Simulation summary

At the PBE0-D3(BJ) level, gaseous Bi(NiPr2)3 shows a shortest Bi-N distance (centre to ligand) of 2.143 Å, a longest Bi-N distance (centre to ligand) of 2.154 Å, an intrinsic atomic orbital charge on the central Bi of 1.07 e and a Bader charge on the central Bi of 1.50 e.